Cd$_2$SSe (P4/mmm, No. 123) / DFT-PBE (remark: doubtful) / DOS within ~0.2 eV of E$_F$ 0.096 states/eV per atom
Pb3C2Ge (P3m1), +3% uniaxial strain along [0001] / DFT-PBE / DOS within ~0.2 eV of E$_F$ 0.280 states/eV per atom / E(ε) − E(0) 4.800 meV atom⁻¹ / stress along the uniaxial loading direction (positive for tension) 1.820 GPa
rock-salt GaAs (Fm-3m), on the lattice of AlAs / DFT-PBE / DOS within ~0.2 eV of E$_F$ 0.524 states/eV per atom / mean magnitude of the group velocity on the Fermi surface 9.552 10⁵ m/s
CdCu (Amm2), on the lattice of AuCu / DFT (LDA) / DOS within ~0.2 eV of E$_F$ 0.291 states/eV per atom / mean magnitude of the group velocity on the Fermi surface 12.68 10⁵ m/s
TiCu (P63/mmc) / DFT-r2SCAN / DOS within ~0.2 eV of E$_F$ 1.056 states/eV per atom / mean magnitude of the group velocity on the Fermi surface 3.067 10⁵ m/s
CuIr$_3$WTa (R3m, No. 160) / DFT-PBEsol / DOS within ~0.2 eV of E$_F$ 0.850 states/eV per atom
Sn$_2$Co$_2$CuAg$_3$ (Amm2, No. 38), ε_[100] = +1.5%, uniaxial / DFT-PBEsol / DOS within ~0.2 eV of E$_F$ 0.762 states/eV per atom / spin polarization ratio near the Fermi energy -48.31 % / maximum atom-resolved spin moment 1.251 μB / E(ε) − E(0) 1.337 meV atom⁻¹ / stress along the uniaxial loading direction (positive for tension) 1.895 GPa
NiLa$_2$SiS$_6$ (P4/mmm, No. 123) / DFT-r2SCAN / DOS within ~0.2 eV of E$_F$ 0.247 states/eV per atom